Calculated properties

Task: estimate the transition-state theory on rev-vdW-DF2 on r2SCAN+rVV10 geometries result for one triplet O2 molecule in a-SiO2 with a low mass density (remark: not checked against measurements; the glass is a bond-switching model; the search can miss sites where the gas takes an electron or reacts; uncertain by an order of magnitude or more; a real film may be far more permeable; in some cells the top is approximate, as no saddle converged, or what the saddle joins is unconfirmed).
Answer: common logarithm of the infinite-dilution permeability in mol m⁻¹ s⁻¹ Pa⁻¹ at T = 25 °C (median of 5 supercells) -11.2, common logarithm of the infinite-dilution permeability in mol m⁻¹ s⁻¹ Pa⁻¹ at T = 200 °C (median of 5 supercells) -11.8, common logarithm of the infinite-dilution permeability in mol m⁻¹ s⁻¹ Pa⁻¹ at T = 400 °C (median of 5 supercells) -12.0 and common logarithm of the infinite-dilution permeability in mol m⁻¹ s⁻¹ Pa⁻¹ at T = 900 °C (median of 5 supercells) -12.2